Hf7TiZn2Ge2C4 (Cm), close pair by r2SCAN+SOC => N(E) within ~0.4 eV of E$_{F}$ 0.399 states/eV per atom